compound & space group & functional & calculated band gap [eV] \\
\hline
SrAl4Ga2 intermetallic & Pmm2 & HSE & 0.00 \\